According to PET-MAD-S 1.6 (machine-learned potential), Hg7ZnAsTe7 in Cm (widely separated impurity pair) (remark: doubtful: the cell, or its vacuum, may be too small for this result) has a binding energy Eb of the defect pair (negative for attraction) of 0.097 eV.

At the HSE06 level, Ti7PtC5 in Cm (near pair) (remark: doubtful: it includes the strain energy of another functional's geometry) shows a binding energy Eb of the defect pair (negative for attraction) of 0.802 eV.

According to r2SCAN, ordered Ag2BiSbTe0.5Se3.5 in P1 (near pair) (remark: doubtful: the reference from which the result counts may be unsound) has a binding energy Eb of the defect pair (negative for attraction) of 0.067 eV.

According to SevenNet-0 (machine-learned potential), Ge3Bi10Se2Te21 in P3 (widely separated impurity pair) (remark: doubtful: it includes the strain energy of another functional's geometry) has a binding energy Eb of the defect pair (negative for attraction) of 0.103 eV.

According to LDA, Ag25Ge2 in R-3m (far pair) (remark: doubtful: it includes the strain energy of another functional's geometry) has a binding energy Eb of the defect pair (negative for attraction) of -0.065 eV.

At the HSE12s level, Ti4MoRh11 in P4/mmm (middle one of the dopant pairs) (remark: doubtful: it includes the strain energy of another functional's geometry) shows a binding energy Eb of the defect pair (negative for attraction) of 0.115 eV.

According to r2SCAN, Sc8TiC6 in P1 (middle one of the dopant pairs) (remark: doubtful: it includes the strain energy of another functional's geometry) has a binding energy Eb of the defect pair (negative for attraction) of -0.086 eV.

At the OFR2 level, BaRh4SO7 in Cm (near pair) (remark: doubtful: it includes the strain energy of another functional's geometry) shows a binding energy Eb of the defect pair (negative for attraction) of 0.044 eV.